Simulation summary

Q: What does r2SCAN give for S1 Sn3 Zr5 [P6_3/mcm, #193]?
A: The resistivity at 300 K of a square wire 8 nm wide in r2SCAN is 40.8 μΩ cm.

Q: What does r²SCAN+rVV10 give for Ag1 Lu1 Se2 [P-3m1, #164]?
A: The lowest optical vibration at Γ is 45 cm⁻¹ and the highest vibration at Γ, with the longitudinal shift is 201 cm⁻¹.

Q: What does r²SCAN with spin-orbit coupling give for Ag1 Ge2 Li1 Te3 [R3m, #160]?
A: The spin splitting at the valence edge in r2SCAN is 48 meV, the spin splitting at the conduction edge in r2SCAN is 10 meV, the Rashba coefficient of the conduction edge in r2SCAN is 0.57 eV Å, the share of the conduction edge's spins on one axis in r2SCAN is 50 % and the overall share of the conduction edge's spins on one axis in r2SCAN is 50 %.

Task: estimate the r²SCAN+rVV10 result for cadmium dibromide (CdBr2) [P6_3mc, #186].
Answer: computed Kane energy of the transition across the least direct gap 0.00 eV

Task: estimate the r2SCAN result for Mo1 N1 Nb1 [P4/nmm, #129].
Answer: net moment 0.00 μB per atom

Q: What does PBEsol against the same mixture give for HfGeSi [Cmcm] (compare: mixture)?
A: The energy in PBEsol above the mixture of its competing phases is -11 meV per atom.

Task: estimate the r2SCAN result for Ag1 Ca1 Cd1 La1 [P4mm, #99].
Answer: volume 27.7 Å³ per atom

Q: What does r²SCAN+rVV10 give for Ag1 In1 Mg1 Te3 [Cm, #8]?
A: The energy of formation is -0.54 eV per atom.